Computed values

w-aluminum nitride, vanadium at the aluminum position, neutral charge state, spin moment 2 μB, orientationally averaged by PBEsol (partly with r²SCAN force constants) + T-matrix and Boltzmann transport (remark: the same calculation in r2SCAN missed its lab check; leaves out scattering by the defect's spin or reorientation) => lattice thermal conductivity at 300 K (1e17 defects/cm³) 312 W/(m K), lattice thermal conductivity at 300 K (1e18 defects/cm³) 307 W/(m K), lattice thermal conductivity at 300 K (1e19 defects/cm³) 272 W/(m K), lattice thermal conductivity at 300 K (1e20 defects/cm³) 169 W/(m K), lattice thermal conductivity at 300 K (1e21 defects/cm³) 67.7 W/(m K)
beta-silicon nitride, platinum at the silicon position (Pt_{Si}), q = -4, Pt relaxed off-site, no electron–phonon scattering, defect density 1e20 cm⁻³, isotropic average by HSE06 (partly with r²SCAN force constants) + T-matrix and Boltzmann transport (remark: the same calculation in r2SCAN missed its lab check on dopants that give free carriers; the defect's scattering is probably a little low; this method makes the pure crystal's conductivity far too high) => lattice thermal conductivity at 300 K (with only the defect's force-constant change) 79.2 W/(m K)